{"formula": "Si(111), with one H on each top Si atom", "case": "surface Si atom (bonded to H and 3 Si; 0.9 Å below the adsorbate-free surface's top heavy atom) beside reacted NF3 (split into F2N (on Si) and F (on Si)), coverage 0.87 per nm²", "xc": "r2SCAN ΔSCF on r2SCAN+rVV10 geometries", "remark": "other products may be lower", "Si 2p3/2 XPS binding energy referred to the vacuum level of the surface before adsorption and calibrated to a single measured peak [eV]": 104.14, "Si 2p3/2 BE shift from the substrate signal [eV]": 0.15, "initial-state Si 2p3/2 chemical shift referenced to the substrate signal [eV]": -0.03, "final-state component of the Si 2p3/2 CLS (referenced to the substrate line) [eV]": 0.18}